Calculated properties

Task: estimate the r2SCAN meta-GGA result for CoRuS4 (P21/c).
Answer: absolute value of the nuclear quadrupole coupling constant of ruthenium 36.8 MHz and highest Ru NQR frequency 10.4 MHz

Q: What does r2SCAN meta-GGA give for CaAu7Ga2Sn2 (Cmmm)?
A: The absolute value of the nuclear quadrupole coupling constant of gallium is 8.91 MHz, the highest Ga NQR frequency is 4.50 MHz, the main component Vzz of the EFG tensor at Sn is 15.0 ×10²¹ V/m² and the quadrupole asymmetry parameter for tin is 0.73.

Task: estimate the r2SCAN meta-GGA result for RbSb(CO3)2 (C2/c).
Answer: absolute value of the nuclear quadrupole coupling constant of antimony 389 MHz, highest Sb NQR frequency 111 MHz, main component Vzz of the EFG tensor at C 2.60 ×10²¹ V/m² and quadrupole asymmetry parameter for carbon 0.79

Q: What does r2SCAN meta-GGA give for Ti2PdAl3 (P63/mmc)?
A: The absolute value of the nuclear quadrupole coupling constant of palladium is 50.8 MHz, the highest Pd NQR frequency is 15.2 MHz, the main component Vzz of the EFG tensor at Al is -0.84 ×10²¹ V/m², the quadrupole asymmetry parameter for aluminum is 0.36, the absolute value of the nuclear quadrupole coupling constant of aluminum is 2.98 MHz and the highest Al NQR frequency is 0.871 MHz.